4H-carborundum, P(Si)-V(Si) complex, on the hexagonal site of Si and the quasi-cubic site of Si, net spin 2 μB at charge +1 and 3 μB at charge 0, in a metastable form at charge +1
functional: HISS
remark: the same atoms are lower as another defect; may be a broken-symmetry spin state; the spin is unsure; such values missed their lab check
ΔE_rel at q = +1, initial geometry q = 0: 0.40 eV
HR factor, q = +1, starting at the q = 0 geometry: 6.0
effective phonon energy ħΩ in charge state +1, along the +1/0 configuration coordinate: 58 meV
ΔE_rel at q = 0, initial geometry q = +1: 0.32 eV
HR factor, q = 0, starting at the q = +1 geometry: 5.1
effective phonon energy ħΩ in charge state 0, along the +1/0 configuration coordinate: 54 meV